Simulation summary

Calculations on In2NiYb [Cmcm, no. 63] with DFT (r2SCAN) yield an absorption of a small sphere in water (400 to 700 nm) of 16 μm²/μm³ and an absorption of a small sphere in water (700 to 1350 nm) of 6.5 μm²/μm³.

Calculations on Sn4Cu4Tb3 [Immm, no. 71] with DFT (r2SCAN) yield an absorption of a small sphere in water (400 to 700 nm) of 12 μm²/μm³ and an absorption of a small sphere in water (700 to 1350 nm) of 4.9 μm²/μm³.

Calculations on Rh5RuNi2 [I4/mmm, no. 139] with DFT (r2SCAN) yield an absorption of a small sphere in water (400 to 700 nm) of 7.9 μm²/μm³ and an absorption of a small sphere in water (700 to 1350 nm) of 1.9 μm²/μm³.

With DFT (r2SCAN), we obtain for Ce2PS [I41/amd, no. 141] an absorption of a small sphere in water (400 to 700 nm) of 14 μm²/μm³ and an absorption of a small sphere in water (700 to 1350 nm) of 18 μm²/μm³.

With DFT (r2SCAN), we obtain for Ga2PdFe [P4/mmm, no. 123] an absorption of a small sphere in water (400 to 700 nm) of 15 μm²/μm³ and an absorption of a small sphere in water (700 to 1350 nm) of 4.8 μm²/μm³.

With DFT (r2SCAN), we obtain for Ti4SiC2Sb [P-6m2] an absorption of a small sphere in water (400 to 700 nm) of 14 μm²/μm³ and an absorption of a small sphere in water (700 to 1350 nm) of 6.5 μm²/μm³.

Calculations on Pt5ZrAs [P4/mmm, no. 123] with DFT (r2SCAN) yield an absorption of a small sphere in water (400 to 700 nm) of 9.1 μm²/μm³ and an absorption of a small sphere in water (700 to 1350 nm) of 3.6 μm²/μm³.

Calculations on AlInHf2 [P4/mmm, no. 123] with DFT (r2SCAN) yield an absorption of a small sphere in water (400 to 700 nm) of 15 μm²/μm³ and an absorption of a small sphere in water (700 to 1350 nm) of 6.1 μm²/μm³.